| Compound | Symmetry | System | Functional | Remark | Density of states within about 0.2 eV of the Fermi level [states/eV per atom] |
|---|---|---|---|---|---|
| SnRh2Ti | I4/mmm, No. 139 | (100) surface, 4.1 Å thin film | HSE06 | - | 0.709 |
| In4AuNi2 | R-3m, No. 166 | (10-11) surface, 3.6 Å thin film | HSE12s | doubtful | 0.426 |
| AlZn2SrSi | I4mm, No. 107 | (100) surface, 4.2 Å thin film | r²SCAN | - | 0.417 |
| SnInPd2Sr | P4/nmm, No. 129 | - | PBEsol | - | 0.565 |